| crystal | symmetry | case | functional | mean density of states in a window of roughly ±0.4 eV centred on E_F [states/eV per atom] |
|---|---|---|---|---|
| Sr3Ca3CoCu2Al3 | Cm, no. 8 | at 2 gigapascals | SG4 | 0.865 |
| SrNiGe3 | Fmm2, no. 42 | - | TM | 0.339 |